First-principles data

According to r2SCAN meta-GGA, NiPt8Cu2 intermetallic in No. 12 has a site moments (Ni) of 1.13 μB.